{"formula": "GeSi7", "sg": "P-43m", "xc": "r2SCAN meta-GGA", "net spin moment [μB per atom]": 0.00}
{"formula": "trigonal BaLa₂NO₂", "sg": "No. 164", "xc": "r2SCAN+rVV10", "net spin moment [μB per atom]": 0.00}
{"formula": "orthorhombic calcium palladium arsenide CaPdAs", "sg": "No. 62", "xc": "r2SCAN+rVV10", "net spin moment [μB per atom]": 0.00}
{"formula": "zircon lutetium orthovanadate", "xc": "HSE06 hybrid DFT", "net spin moment [μB per atom]": 0.00}
{"formula": "SnAs2O7", "sg": "C2", "xc": "r2SCAN meta-GGA", "net spin moment [μB per atom]": 0.00}
{"formula": "orthorhombic cesium lithium gallium arsenide Cs₂LiGaAs₂", "sg": "No. 72", "xc": "HSE06+D3", "net spin moment [μB per atom]": 0.00}
{"formula": "orthorhombic PtP₂ (platinum diphosphide)", "sg": "No. 58", "xc": "r2SCAN meta-GGA", "net spin moment [μB per atom]": 0.00}
{"formula": "orthorhombic sodium yttrium fluoride Na₂YF₅", "sg": "No. 63", "xc": "r2SCAN meta-GGA", "net spin moment [μB per atom]": 0.00}
{"formula": "ScHf6TaGe16", "sg": "C2", "xc": "DFT (PBEsol)", "net spin moment [μB per atom]": 0.00}
{"formula": "orthorhombic calcium iron scandium oxide Ca₂FeScO₅", "sg": "No. 26", "xc": "r2SCAN+U", "net spin moment [μB per atom]": 0.00}
{"formula": "trigonal FGaO", "sg": "No. 147", "xc": "r2SCAN+rVV10", "net spin moment [μB per atom]": 0.00}
{"formula": "monoclinic Ba₅KNb₈O₂₆Tl", "sg": "No. 3", "xc": "r2SCAN meta-GGA", "net spin moment [μB per atom]": 0.00}
{"formula": "trigonal cesium nickel palladium sulfide CsNi₆Pd₉S₂", "sg": "No. 147", "xc": "r2SCAN meta-GGA", "remark": "the magnetic order is undecided", "net spin moment [μB per atom]": 0.42}
{"formula": "trigonal strontium hafnium nitride Sr₂Hf₆N₉", "sg": "No. 162", "xc": "r2SCAN meta-GGA", "net spin moment [μB per atom]": 0.00}
{"formula": "orthorhombic GeSeSnTe", "sg": "No. 26", "xc": "optB86b-vdW", "net spin moment [μB per atom]": 0.00}
{"formula": "MnF2", "sg": "Fm-3m", "xc": "r2SCAN meta-GGA", "net spin moment [μB per atom]": 0.00}
{"formula": "rhombohedral lead holmium lutetium oxide Pb₄Ho₃LuO₁₄", "sg": "No. 166", "xc": "r2SCAN meta-GGA", "remark": "4f moments left out", "net spin moment [μB per atom]": 0.00}
{"formula": "V17S32", "sg": "C2/m", "xc": "r2SCAN meta-GGA", "net spin moment [μB per atom]": 0.43}
{"formula": "tetragonal intermetallic TiW₂Cd", "sg": "No. 129", "xc": "r2SCAN meta-GGA", "net spin moment [μB per atom]": 0.00}
{"formula": "trigonal As₁₂Ga₂₃Ge₂P₁₁", "sg": "No. 156", "xc": "HSE06 hybrid DFT", "net spin moment [μB per atom]": 0.00}
{"formula": "Sr2Pt2Al", "sg": "Ibam", "xc": "r2SCAN meta-GGA", "net spin moment [μB per atom]": 0.00}
{"formula": "orthorhombic actinium indium oxide AcInO₃", "sg": "No. 74", "xc": "r2SCAN meta-GGA", "net spin moment [μB per atom]": 0.00}
{"formula": "trigonal magnesium titanium molybdenum oxide MgTiMoO₆", "sg": "No. 149", "xc": "r2SCAN meta-GGA", "net spin moment [μB per atom]": 0.00}
{"formula": "rhombohedral iron nickel aluminum boride Fe₃Ni₁₈Al₂B₆", "sg": "No. 166", "xc": "r2SCAN meta-GGA", "remark": "the magnetic order is undecided", "net spin moment [μB per atom]": 0.39}